| formula | symmetry | case | theory | remark | result |
|---|---|---|---|---|---|
| Hg$_2$Zn$_2$OF$_6$ | Fd$\bar{3}$m | neutral O vacancy (V$_\text{O}$), calculated in a cell of 44 atoms | hybrid DFT (HSE06) | - | calculated largest E$_g$ near the Fermi energy 2.658 eV; calculated energy of the lowest unoccupied state relative to the highest occupied state 2.658 eV |
| delta′-strontium metasilicate | P2$_1$/c | - | PBE0 | - | calculated largest E$_g$ near the Fermi energy 7.232 eV; calculated energy of the lowest unoccupied state relative to the highest occupied state 7.232 eV |
| HfSn2Pt2S10 | P3m1 | Ga substituting for Sn (site 1 of 2), 1 in 6 | hybrid DFT (HSE06) | - | calculated largest E$_g$ near the Fermi energy 0.821 eV; calculated energy of the lowest unoccupied state relative to the highest occupied state 0.000 eV |
| Cs5AgO2Te | P4/mmm | neutral O vacancy, 36-atom cell | DFT (PBEsol) | - | calculated largest E$_g$ near the Fermi energy 0.670 eV; calculated energy of the lowest unoccupied state relative to the highest occupied state 0.531 eV |
| BaMg$_2$O$_3$ | Immm | Br-for-O substitution (Br$_\text{O}$) (6-fold site), 3.7% Br-doped | DFT (r2SCAN) | - | calculated largest E$_g$ near the Fermi energy 3.712 eV; calculated energy of the lowest unoccupied state relative to the highest occupied state 0.000 eV |
| Sc$_4$N$_2$Te$_3$ | Pnma | - | MS-PBEl | - | calculated largest E$_g$ near the Fermi energy 1.274 eV; calculated energy of the lowest unoccupied state relative to the highest occupied state 1.274 eV |
| ZnIn$_6$SiN$_8$ | P$\bar{4}$2m | Al-for-Si substitution (Al$_\text{Si}$), on 1 of 4 sublattice sites | hybrid DFT (HSE06) | - | calculated largest E$_g$ near the Fermi energy 0.792 eV; calculated energy of the lowest unoccupied state relative to the highest occupied state 0.000 eV; highest spin moment of any atom 0.094 μ_B |
| perovskite lanthanum yttrium oxide | - | - | DD-RSH-CAM | - | calculated largest E$_g$ near the Fermi energy 7.703 eV; calculated energy of the lowest unoccupied state relative to the highest occupied state 7.703 eV |
| YScN$_2$ | Pmm2 | P-for-N substitution (P$_\text{N}$) (site 7 of 8), on 1 of 16 sublattice sites | hybrid DFT (HSE06) | - | calculated largest E$_g$ near the Fermi energy 0.851 eV; calculated energy of the lowest unoccupied state relative to the highest occupied state 0.851 eV |
| MoSeTe | P6$_3$mc | neutral Se vacancy (V$_\text{Se}$), calculated in a cell of 24 atoms | DD-RSH-CAM | - | calculated largest E$_g$ near the Fermi energy 0.348 eV; calculated energy of the lowest unoccupied state relative to the highest occupied state 0.348 eV |
| ordered Sc$_{0.5}$In$_{0.5}$N | C2/c | neutral interstitial Li (Li$_\text{i}$), calculated in a cell of 32 atoms | r2SCAN+D3(BJ)-ATM | - | calculated largest E$_g$ near the Fermi energy 2.168 eV; calculated energy of the lowest unoccupied state relative to the highest occupied state 0.000 eV |
| Ba$_3$InSe$_4$Br | Fmmm | - | hybrid DFT (HSE06) | - | calculated largest E$_g$ near the Fermi energy 3.188 eV; calculated energy of the lowest unoccupied state relative to the highest occupied state 3.188 eV |
| Ba$_3$SrNb$_2$O$_9$ | P$\bar{3}$m1 | Mg-for-Nb substitution (Mg$_\text{Nb}$), on 1 of 4 sublattice sites | PBE0 | doubtful | calculated largest E$_g$ near the Fermi energy 2.292 eV; calculated energy of the lowest unoccupied state relative to the highest occupied state 2.292 eV |
| MgHg$_3$Se$_2$Te$_2$ | Cmm2 | neutral Te on the Se site (Te$_\text{Se}$), calculated in a cell of 32 atoms | hybrid DFT (HSE06) | - | calculated largest E$_g$ near the Fermi energy 0.674 eV; calculated energy of the lowest unoccupied state relative to the highest occupied state 0.674 eV |
| scandium oxybromide (ScOBr) | - | Lu-for-Sc substitution (Lu$_\text{Sc}$) in a sheet, on 1 of 8 sublattice sites | N12 | - | calculated largest E$_g$ near the Fermi energy 3.140 eV; calculated energy of the lowest unoccupied state relative to the highest occupied state 3.140 eV |
| Hf$_3$S$_5$Te | P31m | neutral Te vacancy (V$_\text{Te}$), calculated in a cell of 54 atoms | vdW-DF2 | - | calculated largest E$_g$ near the Fermi energy 0.808 eV; calculated energy of the lowest unoccupied state relative to the highest occupied state 0.000 eV |